1. barium carbonate in P6$_{3}$/mmc: PBE+D4 (remark: doubtful: it includes the strain energy of another functional's geometry) total-energy difference E − E_Pnma 95.00 meV per atom